We ran DFT (PBEsol) on AsSbSTe2 (#8) and found that its V/N is 27 Å^3/atom.
We ran DFT (PBEsol) on Fe2P-type Pd2Si (+1% biaxial strain in the (10-10) plane) and found that its electronic density of states near the Fermi level (within about 0.2 eV) is 0.209 states/eV per atom, its elastic strain energy is 1.548 meV per atom and its mean in-plane stress (negative in compression) is 1.629 GPa.
We ran PET-OMat-S (machine-learned potential) on Ti4FeRh (#123) (-1.5% uniaxial strain along [110]) and found that its V/N is 15 Å^3/atom.
When ZrPt5Cu2 (#139) is calculated with EAM (force field) (remark: without LO-TO splitting), the highest Γ-point phonon frequency is 213 1/cm.
When Ga5P2AsSb2 (#119) (on the lattice of In5P2AsSb2) is calculated with PET-OMAD-S+D3(BJ) (machine-learned potential), the elastic stiffness constant C44 is 32.20 GPa, the Poisson's ratio from the Hill-averaged bulk and shear moduli is 0.057, the longitudinal sound velocity vl (polycrystalline) is 3.685 km s⁻¹, the aggregate shear-wave velocity VS is 2.525 km s⁻¹ and the Debye characteristic temperature from elastic data is 268.2 K.
We ran v2-sregTM on TlFeSe2 (C2/m) (-3% uniaxial strain along [010], other dimensions held) (remark: not the ground state; doubtful) and found that its electronic density of states near the Fermi level (within about 0.2 eV) is 0.720 states/eV per atom.
When Pd3Zn2In (P4/mmm) (-1.2% uniaxial strain along [100]) is calculated with DFT (PBEsol), the V/N is 15 Å^3/atom.
When Y2TeS (#166) is calculated with HISS, the calculated energy gap is 0.0 eV.